Computed values

At the r2SCAN level, Cu₃SbS₄ (space group No. 215) shows a theoretical density of 4.720 g cm⁻³, an average nearest-neighbor distance of 2.308 Å, a unit-cell edge length a of 5.372 Å and a mean bond length between the Sb site and its 4 nearest neighbours of 2.454 Å. Experiment gives Cu3SbS4 (famatinite, I-42m) a density of 4.635 g/cm³ (300 K). At the HSE06 level, monoclinic Ag₂CO₃ (remark: without LO-TO splitting) shows a highest-frequency Γ mode without LO–TO splitting of 1560 cm^-1. At the PBEsol level, SrRuP (space group No. 129) ((001) plane strained biaxially by -2.4%, remaining dimensions unchanged) shows a frequency of the lowest Γ-point optical mode (negative values denote imaginary frequencies) of 90.26 cm^-1. According to HSE06+D3(BJ), HfTi₃S₃Se₅ (space group No. 156) (remark: doubtful) has a computed Eg (direct) of 0.563 eV. According to r²SCAN+SOC, MgScPt (space group No. 63) (biaxial ε∥ = -1.5%, (001) plane) has a computed E_gap of 0.00 eV. At the MEAM (force field) level, dhcp Pd (remark: without LO-TO splitting) shows a highest-frequency Γ mode without LO–TO splitting of 194 cm^-1. According to HSE06, cubic CdO₂ has a computed E_gap of 3.06 eV. At the LDA level, Sc₃Zn₂Ge (space group No. 164) shows a N(E) within ~0.2 eV of EF of 0.569 states/eV per atom. According to PBEsol, Al3GaSe6 (space group Cm) has a K0 of 26 GPa. According to PBEsol, Mg₃ZnO₄ (space group No. 166) (uniaxial strain ε = +0.8% along [11̄00]) (remark: without LO-TO splitting) has a highest-frequency Γ mode without LO–TO splitting of 646 cm^-1. At the PBEsol level, SrCa4CdSe6 (space group C2/m) (-2.4% biaxial strain in the (010) plane) (remark: without LO-TO splitting) shows a highest-frequency Γ mode without LO–TO splitting of 241 cm^-1. According to HSE06, W₃TiC₄ (space group No. 38) has a N(E) within ~0.2 eV of EF of 0.365 states/eV per atom.